{"compound": "La3Au2Ag3", "space_group": "P-62m", "system": "neutral O interstitial, 24-atom cell", "method": "AM05", "density of electronic states g(E) within roughly 0.4 eV on either side of the Fermi level [states/eV per atom]": 0.699}
{"compound": "MnPt8", "space_group": "I4/mmm", "system": "Ni substituting for Pt (next to 1 Mn and 11 Pt), 1 in 24", "method": "MACE-MPA-0 (machine-learned potential)", "substitutional energy [eV]": 0.03}
{"compound": "CePd2Al2In6", "space_group": "C2/m", "method": "rVV10", "remark": "doubtful: it includes the strain energy of another functional's geometry", "formation enthalpy [eV/atom]": -0.27}
{"compound": "Ba1 Ca1 In1 Zn1", "space_group": "F-43m, no. 216", "system": "Na(Ca) defect, substitution level 1/8", "method": "r²SCAN", "remark": "doubtful", "density of electronic states g(E) within roughly 0.4 eV on either side of the Fermi level [states/eV per atom]": 0.715}
{"compound": "HfTi4N4", "space_group": "I4/m", "system": "(001) surface, 6.3 Å film", "method": "r²SCAN", "mean nearest-neighbour distance [angstrom]": 2.057, "geometric slab thickness excluding atomic radii [angstrom]": 4.439, "min. internuclear distance [angstrom]": 1.998}
{"compound": "In4 S1 Se2 Te1", "space_group": "P2/m, no. 10", "method": "evGW0@r²SCAN", "computed E_gap [eV]": 1.46}
{"compound": "In1 Sb1", "space_group": "P4_2/mnm, no. 136", "system": "(001)-oriented surface, slab thickness = 11.6 Å", "method": "HSE", "CBM depth below vacuum [eV]": 4.08, "lab value": "In1 Sb1 (phase not stated): electron affinity = 4.59 eV (77 K)"}
{"compound": "S2 Se1 Te1 Zn4", "space_group": "I-4, no. 82", "method": "GGA-PBEsol", "volume [Å3/atom]": 21.9}
{"compound": "As3 Bi2 Ni4 P1 Sb2", "space_group": "P1, no. 1", "method": "PET-OMat-S (machine-learned potential)", "polycrystalline shear wave velocity [km s⁻¹]": 2.114, "θ_D from the mean sound velocity [K]": 265.7}
{"compound": "In1 Rh3", "space_group": "I4/mmm, no. 139", "system": "Ni(Rh) defect (site 2 of 2), doped with 6.67% nickel", "method": "HSE", "density of electronic states g(E) within roughly 0.4 eV on either side of the Fermi level [states/eV per atom]": 0.583}
{"compound": "Mn1 Nb2 Ta2", "space_group": "I4/mmm, no. 139", "system": "(101)-oriented surface, slab thickness = 12.4 Å", "method": "r²SCAN", "mean nearest-neighbour distance [angstrom]": 2.646, "geometric slab thickness excluding atomic radii [angstrom]": 11.38, "min. internuclear distance [angstrom]": 2.391}
{"compound": "Cs4KCuBi2", "space_group": "R-3m", "method": "HSE", "computed E_gap [eV]": 0.62}
{"compound": "ZrSnO4", "space_group": "C2/c", "system": "(001) surface, 3.8 Å film", "method": "HISS", "remark": "doubtful: it includes the strain energy of another functional's geometry", "surface energy σ [J/m2]": 1.07}
{"compound": "Co1 Fe7", "space_group": "P-6m2, no. 187", "system": "Mn(Fe) defect (site 2 of 4), doped with 14.3% manganese", "method": "HSE", "remark": "doubtful: the cells may be in different spin or electronic states, so their differences needn't come from the stated change", "density of electronic states g(E) within roughly 0.4 eV on either side of the Fermi level [states/eV per atom]": 0.790}
{"compound": "Al1 Ir1 Rh1 Zn1", "space_group": "F-43m, no. 216", "system": "(110)-oriented surface, slab thickness = 6.3 Å", "method": "GGA-PBEsol", "remark": "doubtful", "density of electronic states g(E) within roughly 0.2 eV on either side of the Fermi level [states/eV per atom]": 0.590}
{"compound": "YInAl2N4", "space_group": "I-4", "method": "HSE", "cell length a [angstrom]": 4.832, "c lattice constant [angstrom]": 9.028}
{"compound": "Ir1 Pd2 Te6", "space_group": "P-31m, no. 162", "system": "(10-10)-oriented surface, slab thickness = 18.5 Å", "method": "GGA-PBEsol", "vacuum work function [eV]": 4.74}
{"compound": "Ca5CoO6", "space_group": "C2/m", "system": "neutral Ca interstitial, 36-atom cell", "method": "GGA-PBEsol", "net spin magnetisation per cell [Bohr magnetons]": 7, "highest spin moment of any atom [Bohr magnetons]": 2.275}
{"compound": "Ba6Au3AsP2", "space_group": "Immm", "method": "GGA-PBEsol", "arithmetic mean of the Voigt and Reuss shear moduli [GPa]": 24.66, "VRH-averaged elastic modulus E [GPa]": 62.09, "mixing enthalpy with respect to Fm-3m Ba2AuP and Fm-3m Ba2AuAs [meV/atom]": -0.395, "VRH Poisson's ratio": 0.259, "longitudinal sound velocity v_l (polycrystalline) [km s⁻¹]": 3.216, "polycrystalline shear wave velocity [km s⁻¹]": 1.833}
{"compound": "Al4 Au2 Sc3", "space_group": "C2/m, no. 12", "method": "r²SCAN-L", "density of electronic states g(E) within roughly 0.4 eV on either side of the Fermi level [states/eV per atom]": 0.567}
{"compound": "Ni3N", "space_group": "P6322", "system": "S substituting for N, 25% S", "method": "GGA-PBEsol", "density of electronic states g(E) within roughly 0.4 eV on either side of the Fermi level [states/eV per atom]": 0.631}
{"compound": "Pt2 Ti3 Zn1", "space_group": "Pmma, no. 51", "system": "Zr(Ti) defect (next to 4 Pt, 4 Ti and 4 Zn), substitution level 1/12", "method": "HSE", "remark": "doubtful", "substitutional energy [eV]": 0.27}
{"compound": "Fe2PtNi", "space_group": "R-3m", "method": "MACE-MPA-0 (machine-learned potential)", "formation enthalpy [eV/atom]": -0.01}
{"compound": "CrB-type ScSi", "space_group": "Cmcm", "system": "Bi substituting for Sc, 7.14% Bi", "method": "r²SCAN", "cell length a [angstrom]": 4.030, "unit cell dimension b [angstrom]": 9.978, "c lattice constant [angstrom]": 3.681, "mean dopant–neighbour distance over the 7 closest atoms [angstrom]": 3.022, "per-atom volume change ΔV/V_0 [%]": 2.340}